Calculated properties

Bi₄Ni₂Pd₂TiHf₂ in Pm, pressure: 8 GPa by SG4 → electronic density of states near the Fermi level (within about 0.4 eV) 0.557 states/eV per atom
LaInHgS3 in Cmcm, +0.5% uniaxial strain along [100] by GGA-PBEsol → theoretical smallest direct gap 0.869 eV
TaRuPb₂O₆ in P4/mmm, +2% isotropic strain within the (110) plane by r²SCAN+SOC → magnetization M 0.1 Bohr magnetons per atom
MgTi2TaO6 in R3, -1.6% biaxial strain in the (0001) plane by GGA-PBEsol → atomic volume 10 Å³/atom
In₃Se in Imm2, constrained to the In₃Te lattice by r²SCAN → electronic density of states near the Fermi level (within about 0.2 eV) 0.326 states/eV per atom, avg. Fermi velocity v_F 8.702 10⁵ m/s
Ir₃Co in Pm3̄m by OFR2 → electronic density of states near the Fermi level (within about 0.2 eV) 1.399 states/eV per atom, avg. Fermi velocity v_F 4.069 10⁵ m/s
LuNiGa5 in P4/mmm, +4.5% biaxial strain in the (001) plane, other dimensions held by GGA-PBEsol → electronic density of states near the Fermi level (within about 0.2 eV) 0.395 states/eV per atom, strain-induced change in total energy 39.72 meV atom⁻¹, mean in-plane stress σ_∥ (positive = tensile) 7.710 GPa
Ag₂Mn in Pnma by MACE-MPA-0 (machine-learned potential) → bulk modulus B_0 90 GPa
SnCdBeSiP₄ in I4̄ by LDA → theoretical smallest direct gap 1.372 eV
Ni₂PtMn in P4/mmm by GGA-PBEsol → μ_orb of the most magnetic element 0.079 μB
magnesium titanium trioxide in I4/m by rigid-ion Morse (force field) → Hill shear modulus 35.00 GPa, polycrystalline Young's modulus (Hill) 91.06 GPa, elastic constant C11 101.9 GPa, elastic constant C12 38.98 GPa, elastic constant C13 58.14 GPa, elastic constant C33 231.0 GPa
Ta3Ti4 in I4/mmm by GGA-PBEsol (remark: without LO-TO splitting) → ω_max(Γ) 218 cm-1
Cu₂Ta₃ in I4/mmm by r²SCAN → theoretical E_g 0.0 eV
Cu₅AgP in P4/mmm by MACE-MPA-0 (machine-learned potential) → elastic constant C44 39.00 GPa, Poisson's ratio (Voigt–Reuss–Hill average) 0.364, polycrystalline longitudinal sound velocity 4.429 km s⁻¹, isotropic aggregate V_S 2.048 km s⁻¹, Θ_D (elastic) 287.0 K
Au₄Cu₅Sc in C2/m by SevenNet-0 (machine-learned potential) → bulk modulus B_0 124 GPa
C14H4S12 in P-1, at 6 GPa by CHGNet 0.3.0+D3(BJ) (machine-learned potential) → lowest optical phonon frequency at Γ (imaginary shown as negative) 37.30 cm-1
LaSH in P6̄m2, pressure: 12 GPa by evGW0@r²SCAN → theoretical E_g 3.5 eV
Cd₅MgS₃Te₃ in P3m1, constrained to the MgHg₅S₃Te₃ lattice by r²SCAN → elastic constant C33 77.11 GPa, elastic constant C44 12.79 GPa, Poisson's ratio (Voigt–Reuss–Hill average) 0.345, polycrystalline longitudinal sound velocity 3.638 km s⁻¹, isotropic aggregate V_S 1.771 km s⁻¹, Θ_D (elastic) 189.9 K
PtSn₂S₆ in C2/m, -1.5% isotropic strain within the (001) plane by r²SCAN+D3(BJ) → atomic volume 21 Å³/atom
Ti6TlInN2 in P4/mmm by LDA → theoretical E_g 0.0 eV
Li₂Pt₂La₄In₇Mg in P1, -0.5% isotropic strain within the (001) plane by GGA-PBEsol → electronic density of states near the Fermi level (within about 0.4 eV) 0.624 states/eV per atom, strain-induced change in total energy 0.371 meV atom⁻¹, mean in-plane stress σ_∥ (positive = tensile) -0.541 GPa
GaCrBr₂F in P4/mmm, ferromagnetic by GGA-PBEsol → a-axis lattice constant 5.240 angstrom, c 3.902 angstrom, density ρ 4.659 g/cm³, mean nearest-neighbour (NN) spacing 2.482 angstrom
B2 PdCu in Pm-3m by HSE → electronic density of states near the Fermi level (within about 0.2 eV) 0.234 states/eV per atom, avg. Fermi velocity v_F 8.130 10⁵ m/s, Hill shear modulus 48.71 GPa, polycrystalline Young's modulus (Hill) 131.8 GPa, elastic constant C11 170.6 GPa, elastic constant C12 138.4 GPa
Nb2Co2GaP in I-42d by TM (remark: doubtful: it includes the strain energy of another functional's geometry) → ΔH_f -0.6 eV atom⁻¹